Simulation summary

At the r2SCAN-D4/SMD//B3LYP-D4 level, the aqueous-phase reaction between H2O and Si(OH)2(CF3)(OSiH3) forming SiH3(OH) and Si(OH)3(CF3) (undissociated molecules at 1 mol/L in pure water, no explicit solvent) (remark: checked against only a few measurements) shows a Gibbs energy of reaction at 25 °C of 2.0 kJ/mol.
According to rev-vdW-DF2, Si adatom overlayer on Ir(100) (1.19 nm² cell) has a mean formation energy per adsorbate (0.8 per nm², against SiH4(g) and H2(g)) of -2.47 eV, a mean formation energy per adsorbate (2.5 per nm², against SiH4(g) and H2(g)) of -2.50 eV, a mean formation energy per adsorbate (5.0 per nm², against SiH4(g) and H2(g)) of -2.39 eV, a mean formation energy per adsorbate (6.7 per nm², against SiH4(g) and H2(g)) of -2.33 eV, a mean formation energy per adsorbate (10.1 per nm², against SiH4(g) and H2(g)) of -1.66 eV and a mean formation energy per adsorbate (16.8 per nm², against SiH4(g) and H2(g)) of -1.08 eV.
According to r2SCAN+rVV10, the band of the Mo-F stretch of F bonded to Mo and W (4 modes per cell) at the reacting site after the step WF6 → WF5* + F* on clean Mo(110) surface (1.1 nm² cell) (remark: such values missed their lab check in r2SCAN+rVV10; the product may have lower forms) has a harmonic wavenumber (intensity-weighted mean) of 357 cm-1.
At the HSE06 level, the N_O-C_O associate in baddeleyite (ZrO2) (charge +2, spin 1/2, on the O site with 3 Zr at a mean 2.09 Å and the O site with 3 Zr at a mean 2.09 Å, about C1 symmetry, nucleus: O with 3 Zr at 2.08 to 2.18 Å, 2.64 Å from the atom with the most spin) shows an isotropic ¹⁷O hyperfine coupling a of -1.29 MHz, an axial ¹⁷O hyperfine coupling b (A∥ = a + 2b) of -2.33 MHz, a quadrupole coupling eQVzz/h of ¹⁷O of 0.78 MHz, a field-gradient asymmetry η of 0.71, a net spin on the atom (in its Voronoi cell) of 0.017 electrons and a net p spin on the atom (in its PAW sphere) of 0.010 electrons.
According to a mean-field microkinetic model on optB88-vdW//rev-vdW-DF2 (worse than guessing on published processes), thermal ALD of Rh on Rh(100) using sequential pulses of CpRh(cod), O3 and H2 (doses: 10 Pa for 2 s then 100 Pa for 10 s then 100 Pa for 10 s, with 5 s purges, cod: 1,5-cyclooctadiene) (remark: this model missed its lab check; the model has no sink for the precursor's carbon, so any that stays limits growth; no sign that the precursor is stable; saturation is unsure, as dense layers rebuild the surface) has a highest temperature of the ALD window (scanned from 50 to 400 °C) of 400 °C.
According to DD-PBE0 on HSE06 geometries, Mg on Al's site next to Mg on Al's site in α-Al2O3 (R-3c) (charge -1, spin 1/2, about C1 symmetry, nucleus: O with 4 Al at 1.85 to 1.99 Å, 2.62 Å from the atom with the most spin) has an isotropic ¹⁷O hyperfine coupling a of -2.09 MHz, an axial ¹⁷O hyperfine coupling b (A∥ = a + 2b) of -4.28 MHz, a quadrupole coupling eQVzz/h of ¹⁷O of 2.24 MHz and a net spin on the atom (in its Voronoi cell) of 0.021 electrons.
According to LDA, calcium and germanium co-doped zinc blende AlN, 16.7 at.% Ca and 16.7 at.% Ge on the cation sublattice (stress-free, one quasi-random Al32Ca8Ge8N48 cell) (remark: not checked against measurements) has a lattice constant a of 4.484 Å.
At the PBEsol + non-self-consistent spin-orbit coupling level, a free-standing 0.68 nm thick (111) film of Pt (Fm-3m) (3 atomic layers, with 7.5 Cl atoms/nm² adsorbed in an ordered layer on the top face, 300 K, current along [1-21]) (remark: not checked against measurements; the adsorbed atoms are so close that they probably repel and overlap) shows a ballistic conductance per width of 12.4 G₀/nm, a ballistic conductance per cross-sectional area of 1.41 ×10¹⁵ S/m², a ratio to the bulk's ballistic conductance per area of 0.797, a ratio to the bulk's conductivity (at the same constant relaxation time) of 0.700 and a ratio to the clean film's ballistic conductance (along the same crystal direction) of 0.908.
At the r2SCAN+rVV10 level, the etch step *Al + *NH2 + HF(g) → *Al-F + NH3(g) (HF turning NH2 into NH3; once the site has reacted with 1 HF) on F/H-terminated AlN(10-10) (one F per surface Al, one H per surface N) (0.93 nm² cell) (remark: not checked against measurements; a higher saddle may lie on the way; the saddle covers only a later part of the step) shows an activation barrier (from the adsorbed state) of 0.11 eV, a transition-state energy (relative to the separated reactants) of -0.49 eV and an overall barrier (largest rise from any state to a later one, desorption included) of 1.25 eV.
According to optB88-vdW//rev-vdW-DF2, Al(CH3CH(CH2)CH3)2(CH2CHCH2)* → Al(CH3CH(CH2)CH3)2* + CH2CHCH2* on Al-terminated NiAl(100) (remark: the same calculation in rev-vdW-DF2 missed its lab check) has an activation barrier from the adsorbed reactant of 0.26 eV and an energy of the transition state relative to the gas-phase reactant of -2.92 eV.
According to r2SCAN+rVV10, the reaction Si-O + CH3OH → Si-OCH3 + H-O of one molecule with one Si-O bond in amorphous HfSiO4 (at one 1.6 Å bond picked for a low transition state, with the attacked Si bonded to 4 O, and the leaving O to 1 Si and 1 Hf at an angle of 151° to the bond) (remark: not checked against measurements; a learned potential made the glass; other bonds change too; the search is unsure in glasses with a metal) has an energy of the molecule beside the bond before it reacts (relative to the free gas and the empty glass) of -1.12 eV.
At the LAK on r2SCAN geometries level, an In atom (bonded to 6 O and 1 H; to 6 O without the defect; 1.94 Å from the defect) at interstitial H (charge -1; as H on metal; nearest metals Ga at 1.9 Å, In at 1.9 Å, Ga at 3.0 Å, Ga at 3.2 Å and Ga at 3.5 Å) in In-Ga-O in the amorphous phase (In:Ga at. ratio 1:5) (remark: such values missed their lab check, which had only other elements; a learned potential made the glass; usually not the lowest form at this charge; the sign means little, as η is near 1) shows a quadrupole coupling C_Q of ¹¹⁵In of -167 MHz.
At the r²SCAN level, Ga vacancy near the pseudomorphic Al0.25Ga0.75N/GaN(0001) interface (6.1 Å into the Al0.25Ga0.75N from interface 2, the N face, (000-1), of GaN against Al0.25Ga0.75N, at a site bonded to 4 N) (remark: one site in one model; shallow levels aren't counted) shows a stable charge with the Fermi level at the VBM of GaN of 0.00 e and a stable charge with the Fermi level at the CBM of GaN of -3 e.
According to PBE0-D3(BJ)/SMD//B3LYP-D4 with no outer waters, the aqueous conversion of [Sn(C6H4O2)(OH)2(H2O)2] and C6H6O2 into [Sn(C6H4O2)2(H2O)2] with elimination of 2 H2O (ligand, in any protonation state: catecholate) (remark: not checked against measurements, and ωB97M-V/SMD's mean absolute error on binding constants is 9.3 log units) has a log10 of the equilibrium constant at 25 °C of 1.8.
At the HSE06 level, the F_i-Zr_Si associate in low quartz (SiO2) (in its lowest form at each charge) (remark: not checked against measurements) shows a relaxation volume (charge -1, Fermi level at the valence band top) of 50.2 Å³, a relaxation volume (charge -1, Fermi level at the conduction band bottom) of 33.4 Å³, a slope of the formation energy with tensile biaxial strain in the (001) plane (charge -1, Fermi level at the valence band top) of -240 meV/%, a slope of the formation energy with tensile strain under uniaxial stress along [100] (charge -1, Fermi level at the valence band top, minimum over orientations) of -161 meV/% and a slope of the formation energy with tensile strain under uniaxial stress along [100] (charge -1, Fermi level at the valence band top, maximum over orientations) of -71 meV/%.
At the level of a mean-field microkinetic model on r2SCAN+rVV10//rev-vdW-DF2 (worse than guessing on published processes), tungsten thermal ALD on the W(110) surface by alternating WCl5 and Zn(C2H5)2 pulses (doses: 10 Pa for 2 s then 100 Pa for 10 s, with 5 s purges) (remark: this model missed its lab check; no growth of W, with solid C favoured; that may be false, as this functional puts deposition too far uphill; the outcome rests on a by-product's vapour pressure, which is very unsure) shows a net W growth per cycle (200 °C) of 0.00 atoms/nm².